{"formula": "dissociation of adsorbed SiClI2 into SiClI* and I* on Si-terminated C54 TiSi2(111)", "xc": "harmonic transition-state theory on rev-vdW-DF2", "remark": "this method missed its lab check on barriers", "log10(kf/s⁻¹) at 200 °C": 11.3, "log10(kf/s⁻¹) at 300 °C": 11.5, "log10(kf/s⁻¹) at 400 °C": 11.7, "log10 kb (s⁻¹ per site, unit coverages) at 300 °C": 9.7}
{"formula": "the reaction Ru(acac)3* → Ru(acac)2* + acac* on Ru(0001) precovered with 3.8 NH per nm²", "case": "1.59 nm² cell, acac: acetylacetonate", "xc": "harmonic transition-state theory on r2SCAN+rVV10//rev-vdW-DF2", "remark": "the same calculation in rev-vdW-DF2 missed its lab check on clean surfaces' barriers; the barrier may be too high, as the path starts above the reactants' lowest state; DFT didn't follow the whole path; may be too fast, as any rise to the separated fragments isn't counted", "log10(kf/s⁻¹) at 200 °C": 6.2, "log10(kf/s⁻¹) at 300 °C": 7.3, "log10(kf/s⁻¹) at 400 °C": 8.0}
{"formula": "decomposition of (CH3)3CN* to CH3C(CH3)N* + CH3* on the Si-terminated (10-11) facet of hexagonal-phase MoSi2", "xc": "harmonic transition-state theory on r2SCAN+rVV10//rev-vdW-DF2", "remark": "the same calculation in rev-vdW-DF2 missed its lab check on barriers", "log10(kf/s⁻¹) at 200 °C": -7.7, "log10(kf/s⁻¹) at 300 °C": -3.9, "log10(kf/s⁻¹) at 400 °C": -1.3, "log10 kb (s⁻¹ per site, unit coverages) at 300 °C": -9.9}
{"formula": "the reaction HN(CH3)2* → CH3NHCH2* + H* on Mo(110)", "xc": "harmonic transition-state theory on optB88-vdW//rev-vdW-DF2", "remark": "the same calculation in rev-vdW-DF2 missed its lab check on barriers", "log10(kf/s⁻¹) at 200 °C": 6.5, "log10(kf/s⁻¹) at 300 °C": 7.6, "log10(kf/s⁻¹) at 400 °C": 8.3, "log10 kb (s⁻¹ per site, unit coverages) at 300 °C": 1.9, "log10 of the fraction of gas-phase collisions with the surface that lead to reaction at 300 °C": 0.0}
{"formula": "the reaction ring-C5* → CCCCC* on Ir(111)", "case": "ring-C5: a ring of bare carbon atoms", "xc": "harmonic transition-state theory on RPBE//rev-vdW-DF2", "log10(kf/s⁻¹) at 200 °C": 11.2, "log10(kf/s⁻¹) at 300 °C": 11.6, "log10(kf/s⁻¹) at 400 °C": 11.9, "log10 kb(300 °C) in s⁻¹, backward reaction": -2.9}
{"formula": "reaction CN* → C* + N* on Al/Ni-terminated NiAl(110) precovered with 10.7 O per nm²", "case": "0.94 nm² cell", "xc": "harmonic transition-state theory on RPBE//rev-vdW-DF2", "remark": "the surface itself rearranges", "log10(kf/s⁻¹) at 200 °C": -12.0, "log10(kf/s⁻¹) at 300 °C": -7.7, "log10(kf/s⁻¹) at 400 °C": -4.7, "log10 kb (s⁻¹ per site, unit coverages) at 300 °C": -5.3}
{"formula": "the reaction CCN* → C2* + N* on Al/Ir-terminated IrAl(110)", "xc": "harmonic transition-state theory on RPBE//rev-vdW-DF2", "log10(kf/s⁻¹) at 200 °C": -13.5, "log10(kf/s⁻¹) at 300 °C": -9.1, "log10(kf/s⁻¹) at 400 °C": -6.0, "log10 kb (s⁻¹ per site, unit coverages) at 300 °C": -4.8}
{"formula": "reaction NH3* → NH2* + H* on Si-terminated ZrSi2(021) (axes c < a < b)", "xc": "harmonic transition-state theory on rev-vdW-DF2", "remark": "this method missed its lab check on barriers", "log10(kf/s⁻¹) at 200 °C": 5.2, "log10(kf/s⁻¹) at 300 °C": 6.5, "log10(kf/s⁻¹) at 400 °C": 7.4, "log10 kb (s⁻¹ per site, unit coverages) at 300 °C": -3.5, "log10 of the fraction of gas-phase collisions with the surface that lead to reaction at 300 °C": -1.7}
{"formula": "reaction CH3N(C)CH2CN(CH2)CH3* + O* → CH3N(C)CH2CN(CH)CH3* + OH* on the Ni(111) surface", "xc": "harmonic transition-state theory on rev-vdW-DF2", "remark": "this method missed its lab check on barriers", "log10 of the site-normalized forward rate constant in s⁻¹ at unit coverages, 200 °C": 1.5, "log10 of the site-normalized forward rate constant in s⁻¹ at unit coverages, 300 °C": 3.7, "log10 of the site-normalized forward rate constant in s⁻¹ at unit coverages, 400 °C": 5.2, "log10 kb (s⁻¹ per site, unit coverages) at 300 °C": 3.7}
{"formula": "the reaction CCHCH2CCCH2CHC* → CCHCH2CCCHCHC* + H* on Rh(211)", "xc": "harmonic transition-state theory on rev-vdW-DF2", "remark": "this method missed its lab check on barriers", "log10(kf/s⁻¹) at 200 °C": 8.4, "log10(kf/s⁻¹) at 300 °C": 9.3, "log10(kf/s⁻¹) at 400 °C": 9.9, "log10 kb (s⁻¹ per site, unit coverages) at 300 °C": 3.7}
{"formula": "HCO* dissociation to CO* + H* on Ni-terminated δ-Ni2Si(100) (cell axes ordered b < a < c)", "xc": "harmonic transition-state theory on RPBE//rev-vdW-DF2", "log10(kf/s⁻¹) at 200 °C": 7.6, "log10(kf/s⁻¹) at 300 °C": 8.7, "log10(kf/s⁻¹) at 400 °C": 9.5, "log10 kb (s⁻¹ per site, unit coverages) at 300 °C": -1.8}
{"formula": "surface reaction IrI2* → IrI* + I* on the Si-terminated IrSi(011) surface (axes b < a < c)", "xc": "harmonic transition-state theory on r2SCAN+rVV10//rev-vdW-DF2", "remark": "the same calculation in rev-vdW-DF2 missed its lab check on barriers", "log10(kf/s⁻¹) at 200 °C": 9.2, "log10(kf/s⁻¹) at 300 °C": 9.7, "log10(kf/s⁻¹) at 400 °C": 10.1, "log10 kb (s⁻¹ per site, unit coverages) at 300 °C": 10.6}
{"formula": "cleavage of hydrogen from surface-bound CH2CCH, with CHCCH and H both staying adsorbed, on RuAl(100) terminated by aluminum", "xc": "harmonic transition-state theory on RPBE//rev-vdW-DF2", "log10(kf/s⁻¹) at 200 °C": -1.4, "log10(kf/s⁻¹) at 300 °C": 1.2, "log10(kf/s⁻¹) at 400 °C": 3.0, "log10 kb (s⁻¹ per site, unit coverages) at 300 °C": 2.4}
{"formula": "reaction Mo((CH3)3CN)2(N(CH3)2)2* → Mo((CH3)3CN)(N(CH3)2)2* + (CH3)3CN* on Mo/N-terminated β-Mo2N(001)", "xc": "harmonic transition-state theory on r2SCAN+rVV10//rev-vdW-DF2", "remark": "the same calculation in rev-vdW-DF2 missed its lab check on barriers; the program warned about an electronic state", "log10(kf/s⁻¹) at 200 °C": -1.2, "log10(kf/s⁻¹) at 300 °C": 1.3, "log10(kf/s⁻¹) at 400 °C": 3.1, "log10 kb (s⁻¹ per site, unit coverages) at 300 °C": -0.9, "log10 of the fraction of gas-phase collisions with the surface that lead to reaction at 300 °C": 0.0}
{"formula": "cleavage of hydrogen from surface-bound AlH2Cl, with AlHCl and H both staying adsorbed, on Al3Ti(110) terminated by aluminum", "xc": "harmonic transition-state theory on optB88-vdW//rev-vdW-DF2", "remark": "the same calculation in rev-vdW-DF2 missed its lab check on barriers", "log10(kf/s⁻¹) at 200 °C": 9.4, "log10(kf/s⁻¹) at 300 °C": 10.1, "log10(kf/s⁻¹) at 400 °C": 10.7, "log10 kb (s⁻¹ per site, unit coverages) at 300 °C": 10.5, "log10 of the fraction of gas-phase collisions with the surface that lead to reaction at 300 °C": 0.0}
{"formula": "the reaction Ru(C6H6)(chd)* → Ru(cyclo[CH2CHCHCHCHCH])(C6H6)* + H* on Ru/Si-terminated CsCl-type RuSi(110)", "case": "chd: 1,3-cyclohexadiene", "xc": "harmonic transition-state theory on r2SCAN+rVV10//rev-vdW-DF2", "remark": "the same calculation in rev-vdW-DF2 missed its lab check on barriers", "log10(kf/s⁻¹) at 200 °C": 7.1, "log10(kf/s⁻¹) at 300 °C": 8.1, "log10(kf/s⁻¹) at 400 °C": 8.9, "log10 kb (s⁻¹ per site, unit coverages) at 300 °C": 2.8, "log10 of the fraction of gas-phase collisions with the surface that lead to reaction at 300 °C": -1.1}
{"formula": "the reaction Al(CH3)F2* → Al(CH3)F* + F* on Al/Co-terminated CoAl(110)", "xc": "harmonic transition-state theory on r2SCAN+rVV10//rev-vdW-DF2", "remark": "the same calculation in rev-vdW-DF2 missed its lab check on barriers; the slab's lower magnetic state isn't used", "log10(kf/s⁻¹) at 200 °C": 8.2, "log10(kf/s⁻¹) at 300 °C": 9.1, "log10(kf/s⁻¹) at 400 °C": 9.7, "log10 kb (s⁻¹ per site, unit coverages) at 300 °C": 12.2, "log10 of the fraction of gas-phase collisions with the surface that lead to reaction at 300 °C": 0.0}
{"formula": "reaction WCl5* + Al* → WCl4* + AlCl* on the W(110) surface", "xc": "harmonic transition-state theory on rev-vdW-DF2", "remark": "this method missed its lab check on barriers; only an estimate, as no saddle converged", "log10 of the site-normalized forward rate constant in s⁻¹ at unit coverages, 200 °C": 11.9, "log10 of the site-normalized forward rate constant in s⁻¹ at unit coverages, 300 °C": 12.0, "log10 of the site-normalized forward rate constant in s⁻¹ at unit coverages, 400 °C": 12.1, "log10 kb (s⁻¹ per site, unit coverages) at 300 °C": 5.2}
{"formula": "SiCl2SiCl3(ads) → SiCl3(ads) + SiCl2(ads) on TaSi2(10-12) with Si termination", "xc": "harmonic transition-state theory on optB88-vdW//rev-vdW-DF2", "remark": "the same calculation in rev-vdW-DF2 missed its lab check on barriers", "log10(kf/s⁻¹) at 200 °C": 6.0, "log10(kf/s⁻¹) at 300 °C": 7.1, "log10(kf/s⁻¹) at 400 °C": 7.9, "log10 kb (s⁻¹ per site, unit coverages) at 300 °C": 4.4}
{"formula": "reaction RhCp(CO)2* + H* → Rh(CO)2* + CpH* on Al/Rh-terminated RhAl(110)", "xc": "harmonic transition-state theory on r2SCAN+rVV10//rev-vdW-DF2", "remark": "the same calculation in rev-vdW-DF2 missed its lab check on barriers; the saddle has no imaginary mode on a rigid slab; the saddle is only one stage's, and another may be higher; the barrier may be too low, as DFT didn't follow the whole path; DFT didn't follow the whole path", "log10 of the site-normalized forward rate constant in s⁻¹ at unit coverages, 200 °C": -0.5, "log10 of the site-normalized forward rate constant in s⁻¹ at unit coverages, 300 °C": 1.9, "log10 of the site-normalized forward rate constant in s⁻¹ at unit coverages, 400 °C": 3.5, "log10 kb (s⁻¹ per site, unit coverages) at 300 °C": -0.8}
{"formula": "loss of one I atom from adsorbed SiI2 to the Cu(111) surface, leaving SiI* and I*", "xc": "harmonic transition-state theory on rev-vdW-DF2", "remark": "this method missed its lab check on barriers; no saddle was found on the path", "log10(kf/s⁻¹) at 200 °C": 13.0, "log10(kf/s⁻¹) at 300 °C": 13.1, "log10(kf/s⁻¹) at 400 °C": 13.1, "log10 kb (s⁻¹ per site, unit coverages) at 300 °C": 9.2, "log10 of the fraction of gas-phase collisions with the surface that lead to reaction at 300 °C": 0.0}
{"formula": "CHCHCHC* → CHCHCH* + C* on Si-terminated tetragonal WSi2(112)", "xc": "harmonic transition-state theory on RPBE//rev-vdW-DF2", "remark": "the surface itself rearranges; the barrier may be too low, as DFT didn't follow the whole path; a much lower path may exist", "log10(kf/s⁻¹) at 200 °C": -3.3, "log10(kf/s⁻¹) at 300 °C": -0.4, "log10(kf/s⁻¹) at 400 °C": 1.6, "log10 kb (s⁻¹ per site, unit coverages) at 300 °C": 6.6}
{"formula": "surface reaction AlH(CH3)2Br_ads → AlH(CH3)Br_ads + CH3_ads at the Al/Sc-terminated (111) surface of Al3Sc", "xc": "harmonic transition-state theory on r2SCAN+rVV10//rev-vdW-DF2", "remark": "the same calculation in rev-vdW-DF2 missed its lab check on barriers; only an estimate, as no saddle converged; further bonds break past the saddle", "log10(kf/s⁻¹) at 200 °C": 2.0, "log10(kf/s⁻¹) at 300 °C": 3.7, "log10(kf/s⁻¹) at 400 °C": 5.0, "log10 kb (s⁻¹ per site, unit coverages) at 300 °C": 3.3}
{"formula": "elementary step SiH4(ads) + Cl(ads) → SiH3(ads) + HCl(ads) on the Si-terminated (111) surface of NiSi2", "xc": "harmonic transition-state theory on RPBE//rev-vdW-DF2", "remark": "only an estimate, as no saddle converged", "log10 of the site-normalized forward rate constant in s⁻¹ at unit coverages, 200 °C": -4.4, "log10 of the site-normalized forward rate constant in s⁻¹ at unit coverages, 300 °C": -1.7, "log10 of the site-normalized forward rate constant in s⁻¹ at unit coverages, 400 °C": 0.2, "log10 kb (s⁻¹ per site, unit coverages) at 300 °C": 3.5}